LAK on r2SCAN geometries run on a-InGaZnO4 (cooling rate 3 K/ps), In atom (bonded to 6 O; 3.51 Å from the defect) at an O vacancy (charge +2; the missing O was bonded to 1 In, 1 Ga and 2 Zn; nearest metals Zn at 2.2 Å, In at 2.5 Å, Ga at 2.7 Å, Zn at 3.0 Å and In at 3.5 Å) (remark: such values missed their lab check, which had only other elements; a learned potential made the glass; includes a lasting rearrangement of the glass) finished: C_Q (e²qQ/h) of ¹¹⁵In = 93 MHz